| formula | system | theory | remark | mean length of the stretching bonds [Å] |
|---|---|---|---|---|
| α-cristobalite SiO2(101) with 4.9 single silanols per nm² | band of the O-H stretch of hydrogen-bonded OH bonded to Hf and Si (one mode per cell) at the reacting site after the step O-HfCl3* + H2O2 → O-HfCl2(OOH)* + HCl (earlier: HfCl4 binds at O-H and loses Cl as HCl), 1.6 nm² cell | PBEsol | the product may have lower forms | 1.006 |